Q: What does r²SCAN give for Hf4Co2NiPd [Pmm2] (2 + 2 superlattice)?
A: The Pd–neighbour distance averaged over the 9 closest atoms is 2.736 angstrom.